Simulation summary

[DFT-HSE06] TaAuAl (P4/nmm), (001) surface plane, film 8.7 angstroms in thickness (remark: doubtful: it includes the strain energy of another functional's geometry): surface energy = 1.1 J m⁻²
[PET-OMAD-S (machine-learned potential)] TaNb₂C₃ (P4/nmm), (100) surface plane, film 9.4 angstroms in thickness: surface energy = 3.3 J m⁻²
[PET-OMAD-S (machine-learned potential)] NbGa (I4₁/amd), (110) surface plane, film 7.7 angstroms in thickness: surface energy = 1.8 J m⁻²
[r2SCAN+D3(BJ)] InAl2B2As5 (R3m), (11-20) surface, 7.6 Å film: surface energy = 0.6 J m⁻²
[r2SCAN+rVV10] Fe4CoSi (P4/mmm), (101) surface, 10.6 Å film: surface energy = 2.7 J m⁻²
[DFT-HSE06] ordered YSc₁.₅Ga₀.₅N₃ (C2/m), (100) surface plane, film 6.9 angstroms in thickness: surface energy = 0.9 J m⁻²
[DFT-r2SCAN] Zn4SSe2Te (R3m), (11-20) surface, 10.0 Å film: surface energy = 0.3 J m⁻²
[DFT-PBEsol] Ag₂CuSnTe₄ (I-42m), (100) surface plane, film 15.3 angstroms in thickness: surface energy = 0.5 J m⁻²
[optPBE-vdW] SrLa₅In₄ (P4/mmm), (110) surface plane, film 8.3 angstroms in thickness (remark: doubtful: it includes the strain energy of another functional's geometry): surface energy = 0.7 J m⁻²
[DFT (LDA)] ScPdP (Pnma), (001) surface plane, film 3.7 angstroms in thickness (remark: doubtful: it includes the strain energy of another functional's geometry): surface energy = 2.0 J m⁻²
[DFT (LDA)] Nb₆MoCr (I4/mmm), (100) surface plane, film 11.3 angstroms in thickness (remark: doubtful: it includes the strain energy of another functional's geometry): surface energy = 2.7 J m⁻²
[DFT-PBEsol] Ga₂NAs (R3m), (11-20) surface plane, film 7.2 angstroms in thickness: surface energy = 0.3 J m⁻²
[DFT-PBEsol] ordered LiBa₀.₅Sr₀.₅Bi (P-3m1), (11-20) surface plane, film 4.9 angstroms in thickness: surface energy = 0.6 J m⁻²
[PET-OMAD-S (machine-learned potential)] LaPtBN (P4/nmm), (100) surface plane, film 9.5 angstroms in thickness: surface energy = 1.4 J m⁻²
[DFT-r2SCAN] ScHf2N3 (P-3m1), (10-10) surface, 5.5 Å film: surface energy = 3.1 J m⁻²
[BEEF-vdW] RhPt2Pd8 (C2/m), (110) surface, 11.2 Å film (remark: doubtful: it includes the strain energy of another functional's geometry): surface energy = 1.7 J m⁻²
[DFT-HSE06] W2Al (P-3m1), (11-20) surface, 13.3 Å film (remark: doubtful: it includes the strain energy of another functional's geometry): surface energy = 2.8 J m⁻²
[optB88-vdW] PtCu₆ (R-3m), (10-11) surface plane, film 6.9 angstroms in thickness (remark: doubtful: it includes the strain energy of another functional's geometry): surface energy = 1.6 J m⁻²
[DFT (LDA)] La2IrPd (Fm-3m), (110) surface, 10.1 Å film (remark: doubtful: it includes the strain energy of another functional's geometry): surface energy = 0.9 J m⁻²
[DFT (LDA)] VZnGa2 (I-4m2), (100) surface, 3.6 Å film (remark: doubtful: it includes the strain energy of another functional's geometry): surface energy = 2.2 J m⁻²
[r2SCAN+SOC] Ti₂Ta₂Zn (Fmmm), (100) surface plane, film 3.5 angstroms in thickness: surface energy = 2.2 J m⁻²
[PET-MAD-S 1.6 (machine-learned potential)] stannite Cu₂CdSiTe₄ (I-42m), (100) surface plane, film 9.1 angstroms in thickness (remark: doubtful: the cells may differ in a second way, such as a distortion that only some of them made, so their differences needn't come from the stated change): surface energy = 0.7 J m⁻²
[DFT-r2SCAN] CaLaCo₄Ge₄ (P4/mmm), (101) surface plane, film 14.8 angstroms in thickness: surface energy = 1.5 J m⁻²
[SevenNet-0 (machine-learned potential)] Mg₂Y₂Cu (Ibam), (110) surface plane, film 11.5 angstroms in thickness: surface energy = 0.6 J m⁻²
[DFT (LDA)] ZrIn₃ (I4/mmm), (100) surface plane, film 4.2 angstroms in thickness (remark: doubtful: it includes the strain energy of another functional's geometry): surface energy = 1.3 J m⁻²
[DFT-HSE06] Cu₂HfSSe₂ (C2/m), (001) surface plane, film 13.3 angstroms in thickness: surface energy = 0.3 J m⁻²
[DFT-r2SCAN] FrPbBi (Imm2), (100) surface plane, film 10.3 angstroms in thickness: surface energy = 0.2 J m⁻²
[SevenNet-0 (machine-learned potential)] IrRhNi₂ (I-4m2), (100) surface plane, film 3.6 angstroms in thickness: surface energy = 2.0 J m⁻²
[r2SCAN+SOC] AuGa (P6₃/mmc), (11-20) surface plane, film 5.8 angstroms in thickness (remark: doubtful: it includes the strain energy of another functional's geometry): surface energy = 0.8 J m⁻²
[MEAM (force field)] Co₅Pd (P4/mmm), (110) surface plane, film 7.2 angstroms in thickness: surface energy = 2.2 J m⁻²
[SOGGA] Sr₆MgAg (I4/mmm), (100) surface plane, film 14.3 angstroms in thickness (remark: doubtful: it includes the strain energy of another functional's geometry): surface energy = 0.4 J m⁻²
[DFT-PBEsol] Cu₂InSeS₂ (Cc), (010) surface plane, film 17.4 angstroms in thickness: surface energy = 0.6 J m⁻²